tantalum disilicide [P3<sub>1</sub>12], Al at the Ta position (Al<sub>Ta</sub>), 1 in 9
functional: LDA
remark: doubtful: it includes the strain energy of another functional's geometry
substitution energy: 3.03 eV